Simulation summary

## Ca4Mn2O7 (space group Cmce), (001) surface, ending in O over Ca2MnO2, from the bulk band edges
r2SCAN+U results
electron affinity (EA): 2.47 eV

## Sr2PtSbO6 (space group C2/m), (100) surface, ending in Sr over O
r²SCAN results
remark: The ionisation energy lies outside the usual range, so it may be wrong
surface energy per unit area: 1.38 J/m^2

## CuPtF6 (space group P-1)
r²SCAN results
magnetic moment: 0.12 μ_B/atom

## Ag2GeS3 (space group Cmc2_1), interstitial germanium (Ge_i), under the most favorable growth conditions for the defect
r2SCAN with HSE06 band edges results
remark: further charges may be stable
defect formation enthalpy with the Fermi energy at midgap: 1.84 eV

## Na2MgAlF7 (space group Imma), migration of the sodium vacancy, ion charge: 1, path: the easiest
HSE06 on a learned potential's paths results
E_m: 0.36 eV

## Cu2Ga2SeS3 (space group C2), (11-1) slab, terminated by GaS2 over Cu, from the bulk band edges
HSE results
ionization potential: 5.93 eV

## PZT 20/80 (space group Cmm2), oxygen vacancy (V_O), 2b (0, 0.5, 0.89)
r2SCAN with HSE06 band edges results
remark: further charges may be stable
zero-phonon transition energy for hole capture by the q = +1 defect: 2.52 eV
Franck–Condon relaxation energy on hole trapping by the +1 charge state: 0.73 eV
mean phonon energy of the q → q + 1 hole-capture transition with q = +1: 45 meV
Huang–Rhys factor (lower bound) for hole capture in the +1 charge state: 16.3
classical barrier for nonradiative hole capture in charge state +1: 1.10 eV
peak photon energy emitted if hole capture by the +1 charge state is radiative: 1.79 eV

## TbFe2Si2 (space group I4/mmm), (001) slab, terminated by a half layer of Tb over Si
r²SCAN results
surface energy per unit area: 2.11 J/m^2

## TlBiS2 (space group R-3m), Tb on Bi's site, in the growth that favours it most
r2SCAN+rVV10 with HSE06 band edges results
defect formation enthalpy with the Fermi energy at midgap: -0.01 eV

## hexagonal La2O3 (space group P-3m1), Y on La's site
r2SCAN with HSE06 band edges results
remark: further charges may be stable
(0/+2) transition level above the valence band: 0.81 eV
(0/+2) transition level below the conduction band: 4.47 eV

## YAl3N4 (space group Cm), nitrogen vacancy (V_N), at (0.57, 0, 0.27), Wyckoff 2a
DD-RSH-CAM results
remark: further charges may be stable
(+2/+3) triple donor level above the valence band: 0.94 eV
(+2/+3) triple donor level below the conduction band: 3.36 eV
(+1/+2) double donor level above the valence band: 1.87 eV
(+1/+2) double donor level below the conduction band: 2.43 eV
(0/+1) donor level above the valence band: 3.08 eV
donor ionization energy (0/+1): 1.22 eV

## CsCl-type VTc, (111) slab, terminated by V over Tc
r²SCAN results
work function Φ: 3.93 eV

## scandium(III) molybdate (space group Pbcn), vanadium dopant on a scandium site
r2SCAN with HSE06 band edges results
remark: further charges may be stable
unpaired-spin count for q = +2: 0.00
unpaired-spin count for q = +1: 1
unpaired-spin count for q = 0: 2
unpaired-spin count for q = -1: 3

## TlYI4 (space group C2/m)
r2SCAN+rVV10 results
energy above hull (E_hull): 43 meV/atom
atomisation energy per atom: 3.38 eV/atom
calculated density: 5.17 g/cc
formation energy E_f calculated with spin–orbit coupling (SOC): -1.250 eV/atom

## W0.744Te0.256S2 (space group R3m), random alloy
r2SCAN+rVV10 results
mixing enthalpy: 124.1 meV/atom
alloy interaction parameter: 1.953 eV per shared site
calculated density: 6.46 g/cc
unit-cell volume increase over the Vegard value: 2.3 %

## Zr0.625Mn0.375O2 (space group P2_1/c), random alloy
r²SCAN results
volume per atom: 10.9 Å³/atom